Simulation summary

InGaZnO4 in the amorphous state, Ga atom (bonded to 4 O; 2.82 Å from the defect) at an O vacancy (charge +2; the missing O was bonded to 1 In and 2 Zn; nearest metals In at 2.2 Å, Zn at 2.4 Å, Zn at 2.5 Å, Ga at 2.7 Å and Ga at 2.8 Å) by DFT (r2SCAN) (remark: such values missed their lab check; a learned potential made the glass) -> C_Q(⁷¹Ga) 16.9 MHz, asymmetry parameter of the nuclear quadrupole interaction 0.62